compound; symmetry; functional; result
As5Se8; F-43m, #216; r2SCAN+rVV10; "imaginary part of the dielectric constant due to interband transitions at 3 eV 23; imaginary part of the dielectric constant due to interband transitions at 5 eV 8.5"
LaHf4N6; Cmcm, #63; DFT (r2SCAN); "imaginary part of the dielectric constant due to interband transitions at 0.5 eV 11; imaginary part of the dielectric constant due to interband transitions at 0.75 eV 16; imaginary part of the dielectric constant due to interband transitions at 1 eV 8.9; imaginary part of the dielectric constant due to interband transitions at 1.25 eV 5.7; imaginary part of the dielectric constant due to interband transitions at 1.5 eV 1.7; imaginary part of the dielectric constant due to interband transitions at 2 eV 0.80"
Ni3Rh2; Immm, #71; DFT (r2SCAN); "imaginary part of the dielectric constant due to interband transitions at 0.5 eV 83; imaginary part of the dielectric constant due to interband transitions at 0.75 eV 70; imaginary part of the dielectric constant due to interband transitions at 1 eV 56; imaginary part of the dielectric constant due to interband transitions at 1.25 eV 49; imaginary part of the dielectric constant due to interband transitions at 1.5 eV 41; imaginary part of the dielectric constant due to interband transitions at 2 eV 29"
BaZn2In2; I4/mmm, #139; DFT (r2SCAN); "imaginary part of the dielectric constant due to interband transitions at 3 eV 14; imaginary part of the dielectric constant due to interband transitions at 5 eV 4.6"
Y2PtAu3Ga4; P-4m2, #115; DFT (r2SCAN); "imaginary part of the dielectric constant due to interband transitions at 0.5 eV 67; imaginary part of the dielectric constant due to interband transitions at 0.75 eV 42; imaginary part of the dielectric constant due to interband transitions at 1 eV 27; imaginary part of the dielectric constant due to interband transitions at 1.25 eV 20; imaginary part of the dielectric constant due to interband transitions at 1.5 eV 17; imaginary part of the dielectric constant due to interband transitions at 2 eV 15"
Mg7Au2Sn; I4/mmm; DFT (r2SCAN); "imaginary part of the dielectric constant due to interband transitions at 0.5 eV 51; imaginary part of the dielectric constant due to interband transitions at 0.75 eV 38; imaginary part of the dielectric constant due to interband transitions at 1 eV 28; imaginary part of the dielectric constant due to interband transitions at 1.25 eV 19; imaginary part of the dielectric constant due to interband transitions at 1.5 eV 21; imaginary part of the dielectric constant due to interband transitions at 2 eV 27"
SrRhGa3; P6_3/mmc, #194; DFT (r2SCAN); "imaginary part of the dielectric constant due to interband transitions at 3 eV 13; imaginary part of the dielectric constant due to interband transitions at 5 eV 6.5"
AgZnGa5; C2/c, #15; DFT (r2SCAN); "imaginary part of the dielectric constant due to interband transitions at 3 eV 8.5; imaginary part of the dielectric constant due to interband transitions at 5 eV 2.2"
NbPt9Ga2; P4/mmm, #123; DFT (r2SCAN); "imaginary part of the dielectric constant due to interband transitions at 3 eV 23; imaginary part of the dielectric constant due to interband transitions at 5 eV 7.7"
ScCo2Ga; P4/mmm; DFT (r2SCAN); "imaginary part of the dielectric constant due to interband transitions at 0.5 eV 51; imaginary part of the dielectric constant due to interband transitions at 0.75 eV 51; imaginary part of the dielectric constant due to interband transitions at 1 eV 27; imaginary part of the dielectric constant due to interband transitions at 1.25 eV 24; imaginary part of the dielectric constant due to interband transitions at 1.5 eV 29; imaginary part of the dielectric constant due to interband transitions at 2 eV 28"
potassium (K); Cmcm, #63; DFT (r2SCAN); "imaginary part of the dielectric constant due to interband transitions at 0.5 eV 0.00; imaginary part of the dielectric constant due to interband transitions at 0.75 eV 0.00; imaginary part of the dielectric constant due to interband transitions at 1 eV 0.01; imaginary part of the dielectric constant due to interband transitions at 1.25 eV 0.02; imaginary part of the dielectric constant due to interband transitions at 1.5 eV 0.03; imaginary part of the dielectric constant due to interband transitions at 2 eV 0.04"
Y2Pt9Al; Cmmm, #65; DFT (r2SCAN); "imaginary part of the dielectric constant due to interband transitions at 0.5 eV 80; imaginary part of the dielectric constant due to interband transitions at 0.75 eV 55; imaginary part of the dielectric constant due to interband transitions at 1 eV 46; imaginary part of the dielectric constant due to interband transitions at 1.25 eV 41; imaginary part of the dielectric constant due to interband transitions at 1.5 eV 28; imaginary part of the dielectric constant due to interband transitions at 2 eV 24"
YNiZnGa2; I-4m2, #119; DFT (r2SCAN); "imaginary part of the dielectric constant due to interband transitions at 0.5 eV 51; imaginary part of the dielectric constant due to interband transitions at 0.75 eV 29; imaginary part of the dielectric constant due to interband transitions at 1 eV 25; imaginary part of the dielectric constant due to interband transitions at 1.25 eV 18; imaginary part of the dielectric constant due to interband transitions at 1.5 eV 14; imaginary part of the dielectric constant due to interband transitions at 2 eV 8.8"
Mg8Pd2Zn; C2/m; DFT (r2SCAN); "imaginary part of the dielectric constant due to interband transitions at 0.5 eV 120; imaginary part of the dielectric constant due to interband transitions at 0.75 eV 66; imaginary part of the dielectric constant due to interband transitions at 1 eV 40; imaginary part of the dielectric constant due to interband transitions at 1.25 eV 31; imaginary part of the dielectric constant due to interband transitions at 1.5 eV 25; imaginary part of the dielectric constant due to interband transitions at 2 eV 14"
La3Ni2PtZn3; P-62m, #189; DFT (r2SCAN); "imaginary part of the dielectric constant due to interband transitions at 3 eV 11; imaginary part of the dielectric constant due to interband transitions at 5 eV 7.7"
Y3Ni7B2; P63/mmc; DFT (r2SCAN); "imaginary part of the dielectric constant due to interband transitions at 0.5 eV 60; imaginary part of the dielectric constant due to interband transitions at 0.75 eV 58; imaginary part of the dielectric constant due to interband transitions at 1 eV 45; imaginary part of the dielectric constant due to interband transitions at 1.25 eV 37; imaginary part of the dielectric constant due to interband transitions at 1.5 eV 30; imaginary part of the dielectric constant due to interband transitions at 2 eV 20"